Simulation summary

formula & space group & method & effective mass of electrons [m_0] \\
\hline
AgAl₂CuS₂Se₂ & P1, No. 1 & DFT (PBE) & 0.16 \\